[MACE-MPA-0 (machine-learned potential)] Zr4GaAl (P4/mcc), neutral Zr-on-Al antisite, 24-atom cell, from the pure elements: formation energy E_f = 1.9 eV
[DFT-PBEsol] As3 Pd4 Sr2 (No. 5), Bᵢ× defect, 36-atom cell, from the pure elements: formation energy E_f = 0.7 eV
[DFT (LDA)] Si8 Ta2 Ti1 V1 (No. 5), Hᵢ× defect, 36-atom cell, from the pure elements (remark: doubtful: it includes the strain energy of another functional's geometry): formation energy E_f = 0.9 eV
[DFT-r2SCAN] CaFe₄Sb₁₂ skutterudite, V_Sb× defect, 34-atom cell, from the pure elements: formation energy E_f = 2.1 eV
[PET-MAD-S 1.6 (machine-learned potential)] Bi2 Cd1 Sn1 (No. 122), V_Sn× defect, 32-atom cell, from the pure elements: formation energy E_f = 1.7 eV
[r²SCAN+SOC] Ag1 Cu4 Ti3 (No. 25), V_Ti× defect (next to 8 Cu and 4 Ti), 32-atom cell, from the pure elements (remark: doubtful: it includes the strain energy of another functional's geometry): formation energy E_f = 1.8 eV
[DFT-HSE06] Ge1 Mg2 (No. 157), V_Ge× defect (site 2 of 2), 27-atom cell, Ge-rich (remark: doubtful: it includes the strain energy of another functional's geometry): formation energy E_f = 1.6 eV
[r²SCAN+rVV10] Ba1 Bi1 H1 Mg1 (No. 156), V_H× defect, 32-atom cell, from the pure elements: formation energy E_f = 1.1 eV